Calculated properties

Diffusion of the Bi_N-v_N complex in AlTiN2 (I4_1/amd) (an ordered alloy) was studied in DFT-r2SCAN, where its Q_Bader(Bi), lowest-energy state equals -1.69 e, its local magnetic moment on Bi in the most stable configuration equals 0.01 μB, its relaxation volume in the lowest-energy state equals 28.4 Å³, its minimum Bi-Al distance in the ground state equals 2.31 Å, its minimum Bi-Ti distance in the ground state equals 2.42 Å and its minimum Bi-N distance in the ground state equals 2.87 Å.

an Bi atom occupying an W site in amorphous Ni55W45 (mean over sites) was studied in DFT-r2SCAN (remark: a learned potential made the glass), where its Bader effective charge of Bi, positive for electron loss equals -0.01 e, its volume of the Bader basin of Bi equals 19.4 Å³, its Bi magnetic moment equals 0 μB and its distance between Bi and the closest atom equals 2.57 Å.

Brittle cleavage along a (111) sheet of Bi solutes occupying Ir lattice sites in Ir (Fm-3m) (3.91 Bi per nm² or 1 per 4 primitive cells of the plane, neutral cell, cut between atomic planes 2.22 Å apart, with Bi in the crystal before cleaving) was studied in DFT-r2SCAN, where its QTAIM atomic charge q(Bi) equals 1.05 e, its shortest Bi-Ir interatomic distance equals 2.718 Å and its length increase ΔL perpendicular to the sheet equals 0.20 Å.

Within DFT-r2SCAN, a bismuth-for-nitrogen substitution in TiN (Fm-3m) is found to have a QTAIM atomic charge q(Bi) of -0.77 e, a local magnetic moment on Bi of 0 μB, a V_rel of 24.8 Å³, a shortest Bi-Ti interatomic distance of 2.44 Å and a shortest Bi-N interatomic distance of 3.04 Å.

Within DFT-r2SCAN, Bi migration by the vacancy mechanism in IrAl (Pm-3m) (on Ir's site, paired with a vacancy of Ir) is found to have a Q_Bader(Bi), lowest-energy state of -0.31 e, a local magnetic moment on Bi in the most stable configuration of 0 μB, a relaxation volume in the lowest-energy state of 9.7 Å³, a minimum Bi-Al distance in the ground state of 2.70 Å and a minimum Bi-Ir distance in the ground state of 2.90 Å.